Calculated properties

TaSbO5 [Amm2] by HSE06@PBE → calculated bandgap 2.97 eV